DFT results

Compound  Case  Theory  Remark  Result
gas-phase reaction Ti(C5Me5)(OMe)3 + H2O → Ti(OH)(OMe)3 + C5Me5H  -  CCSD(T)//PBE0-D3(BJ)  not checked against measurements  reaction enthalpy at 298 K 33.0 kJ/mol
gas-phase reaction La(OtBu)3 + NH3 → La(NH2)(OtBu)2 + tBuOH  -  PBE0-D3(BJ)  not checked against measurements  reaction enthalpy at 298 K 90.0 kJ/mol; reaction entropy at 298 K and 1 bar 50 J/(mol K)
gas-phase abstraction Rh(EtCp)(chd) + H → Rh(cyclo[C(CH2CH2)CHCHCHCH])(chd) + H2  chd: 1,3-cyclohexadiene  PBE0-D3(BJ)//ωB97X-D3(BJ)  the same calculation in ωB97M-V missed its lab check on transition metals' reaction enthalpies  reaction enthalpy at 298 K -7.8 kJ/mol
gas-phase reaction SnH3(vinyl) → SnH2 + C2H4  -  PBE0-D3(BJ)  not checked against measurements  reaction enthalpy at 298 K 63.1 kJ/mol; reaction entropy at 298 K and 1 bar 136 J/(mol K)